{"formula": "InAs (F-43m) with Sc on 3.12% of the In sites (5.6×10²⁰ cm⁻³)", "case": "periodic array of neutral dopants, at the undoped r2SCAN+rVV10 lattice, no spin-orbit coupling", "xc": "HSE06 on r2SCAN geometries", "remark": "not checked against measurements", "mean position above Ev of the Sc d level in the conduction band [eV]": 2.40, "bottom of the Sc d level in the conduction band, measured from the valence band maximum [eV]": 2.27, "upper edge of the Sc d level in the conduction band relative to the VBM [eV]": 2.57, "Sc d-level occupancy (level in the CB) [%]": 0.0, "fraction of the conduction-band Sc d level localized on Sc [%]": 44}